Simulation summary

[r²SCAN on HSE06 geometries] hexagonal gallium nitride, Pd(Ga), charge +1, spin 1, about C3v symmetry, nucleus: Pd with 4 N at 1.97 to 2.06 Å, part of the defect and with the most spin (remark: transition-metal guests' couplings missed their lab check; the orbital term is left out, and may be large): b(¹⁰⁵Pd) [A∥ = a + 2b] = 18.1 MHz